First-principles data

[HSE06 hybrid DFT] CdZnS2 (space group P-4m2): κ_L along the highest-κ_L direction (BTE, HSE06, 300 K) = 16.03 W/(m K), relative increase in HSE06 κ_ph at room temperature with all elements monoisotopic = 6.4 %
[r2SCAN meta-GGA] Ba3GaN3 (space group R-3c): volume = 23 A^3/atom